Simulation summary

## Ba3In2NpO9 (space group P-3m1)
r2SCAN results
mean electron mass: 25.00 electron masses

## BaCoO3 (space group C2)
r²SCAN+U results
mean electron mass: 4.20 electron masses

## KPuSn2Br8 (space group P2/m)
r²SCAN+rVV10 results
mean electron mass: 11.00 electron masses

## MnAu2F8 (space group P21/c)
r²SCAN+U results
mean electron mass: 2.20 electron masses